{"formula": "single Mo adatom on one pseudomorphic layer of Pt grown on Ru(0001)", "xc": "r2SCAN+rVV10", "remark": "the added element's arrangement is assumed", "distance to the closest Pt atom at the transition state for the easiest surface hop [angstrom]": 2.55, "saddle-point height over the outermost atom of the clean surface, lowest-energy hopping path [angstrom]": 2.12, "Bader partial charge at the lowest-barrier hop's transition state [e]": 0.78, "absolute Hirshfeld spin moment of the adatom at the saddle point of the easiest hop [μB]": 3.67}
{"formula": "a single Cu adatom on one layer of pseudomorphic Pt on Ir(111)", "xc": "r2SCAN+rVV10", "remark": "the added element's arrangement is assumed", "nearest-neighbor Pt distance at the lowest-energy site [angstrom]": 2.49, "height above the topmost atom of the clean surface at the most stable adsorption site [angstrom]": 1.92, "q_Bader at the most stable adsorption site [e]": 0.36, "unsigned Hirshfeld spin moment of the adatom in its ground-state adsorption site [μB]": 0.00, "energy of the hcp hollow relative to the fcc hollow [eV]": 0.061}
{"formula": "a single Ru adatom on Pt(100)", "xc": "r2SCAN+rVV10", "nearest-neighbor Pt distance at the lowest-energy site [angstrom]": 2.53, "height above the topmost atom of the clean surface at the most stable adsorption site [angstrom]": 1.55, "q_Bader at the most stable adsorption site [e]": 0.53, "unsigned Hirshfeld spin moment of the adatom in its ground-state adsorption site [μB]": 2.72}
{"formula": "a single Mo adatom on Cu(111) with Pt in a quarter of its top layer", "xc": "r2SCAN+rVV10", "remark": "the added element's arrangement is assumed", "nearest-neighbor Pt distance at the lowest-energy site [angstrom]": 2.59, "height above the topmost atom of the clean surface at the most stable adsorption site [angstrom]": 2.10, "q_Bader at the most stable adsorption site [e]": 0.54, "unsigned Hirshfeld spin moment of the adatom in its ground-state adsorption site [μB]": 4.09}